Simulation summary

With HSE06 + SOC, we obtain for holes in CuTaO3 in Pnma (remark: The holes are so heavy that they may hop rather than move in bands, which the calculation assumes) a highest power factor normalised by the relaxation time at room temperature of 13 ×10¹⁰ W/(m K² s), a highest power factor normalised by the relaxation time at 600 K of 16 ×10¹⁰ W/(m K² s) and a highest power factor normalised by the relaxation time at 900 K of 15 ×10¹⁰ W/(m K² s).
With r2SCAN + SOC, we obtain for electron transport in SnHfSr$_{2}$O$_{6}$ in P2$_{1}$/c, #14 a highest power factor normalised by the relaxation time at room temperature of 8.1 ×10¹⁰ W/(m K² s), a highest power factor normalised by the relaxation time at 600 K of 26 ×10¹⁰ W/(m K² s) and a highest power factor normalised by the relaxation time at 900 K of 46 ×10¹⁰ W/(m K² s).